{"compound": "the gas-phase insertion ZrCl4 + SiH2 → Zr(SiH2Cl)Cl3", "method": "ωB97X-D3(BJ)", "remark": "the bond is only partly broken in the product", "Hirshfeld atomic charge q(Zr) in the product [e]": 0.49, "Hirshfeld atomic charge q(Si) in the product [e]": 0.19}